Simulation summary

crystal	symmetry	theory	remark	result
ordered Hf0.5Ti0.5V2Mn3	I4/mmm	DFT (r2SCAN)	doubtful	density of states within about 0.4 eV of the Fermi level 0.654 states/eV per atom; spin polarisation near the Fermi level -6.31 %; highest zone-centre vibration of the computed cell 289.2 cm⁻¹; largest spin moment on one atom 3.079 μB; energy of mixing from TiV2Mn3 and HfV2Mn3 in the P4/mmm structure 2.555 meV/atom
C6NbTa2Ti3	P-3m1	rSCAN	-	density of states within about 0.4 eV of the Fermi level 0.284 states/eV per atom
AlC4Mo6Ru	P-6m2	DFT-PBEsol	-	density of states within about 0.4 eV of the Fermi level 0.647 states/eV per atom; shear modulus (Hill average) 130.2 GPa; Young's modulus (Hill average) 336.5 GPa; elastic constant C11 453.4 GPa; elastic constant C12 169.8 GPa; elastic constant C13 184.4 GPa
InO4Rh	P21/c	DFT (LDA)	-	density of states within about 0.4 eV of the Fermi level 0.657 states/eV per atom